DFT results

The lanthanum-nitrogen pair (La_{Zr}–N_{O}) in monoclinic zirconium(IV) oxide in P2_1/c (charge +1, spin 1/2, on the O site with 3 Zr at a mean 2.09 Å, about C1 symmetry, nucleus: Zr with 6 O at 2.06 to 2.29 Å and 1 N at 2.31 Å, 2.31 Å from the atom with the most spin) was studied in DD-PBE0 on HSE06 geometries (remark: the isotropic part is numerically unsure by about 3 MHz; the isotropic part lacks core polarization), where its a_iso(⁹¹Zr) equals 9.40 MHz. The calcium-zirconium pair (Ca_{Al}–Zr_{Al}) in corundum (aluminum(III) oxide) (charge +2, spin 1, about C1 symmetry, nucleus: Zr with 6 O at 2.00 to 2.10 Å, part of the defect, 5.35 Å from the atom with the most spin) was studied in HSE (remark: the isotropic part is numerically unsure by about 3 MHz; the isotropic part lacks core polarization), where its a_iso(⁹¹Zr) equals 0.16 MHz. The gallium-tungsten pair (Ga_{Hf}–W_{Hf}) in ordered Hf0.5Zr0.5O2 in Pc (polar orthorhombic phase, Hf and Zr in alternate (001) planes, charge 0, spin 1/2, about C1 symmetry, nucleus: Zr with 7 O at 2.06 to 2.27 Å, 3.39 Å from the atom with the most spin) was studied in r²SCAN on HSE06 geometries (remark: hardly checked against measurements for such a metal; the isotropic part is numerically unsure by about 3 MHz; the isotropic part lacks core polarization; in a test radical the isotropic part was over 25% off the all-electron value), where its a_iso(⁹¹Zr) equals -7.59 MHz. The sulfur-zirconium pair (S_{O}–Zr_{Hf}) in monoclinic hafnium(IV) oxide (charge -1, spin 1/2, on the O site with 3 Hf at a mean 2.08 Å, about C1 symmetry, nucleus: Zr with 6 O at 2.18 to 2.28 Å and 1 S at 2.40 Å, part of the defect and with the most spin) was studied in r²SCAN on HSE06 geometries (remark: hardly checked against measurements for such a metal; much of the isotropic part may be the PAW potential's error; the isotropic part is numerically unsure by about 3 MHz; the orbital term is left out, and may be large; the isotropic part lacks core polarization; in a test radical the isotropic part was over 25% off the all-electron value), where its a_iso(⁹¹Zr) equals 65.9 MHz. F on O's site in ZrSiO4 in I41/amd (charge 0, spin 1/2, about Cs symmetry, nucleus: Zr with 7 O at 2.12 to 2.34 Å, with the most spin) was studied in PBEsol on HSE06 geometries (remark: hardly checked against measurements for such a metal; this charge is never the stable one; much of the isotropic part may be the PAW potential's error; the isotropic part is numerically unsure by about 3 MHz; the orbital term is left out, and may be large; the isotropic part lacks core polarization), where its a_iso(⁹¹Zr) equals 69.5 MHz.